Computed values

- WMo7N8 (P2/m), +3% uniaxial strain along [100]: PBE maximum first-shell bond length around nitrogen 2.238 Å, average strain perpendicular to the loading direction -0.681 %
- hexagonal Na3Sb: PBEsol frequency of the lowest Γ-point optical mode (negative values denote imaginary frequencies) 46.51 cm⁻¹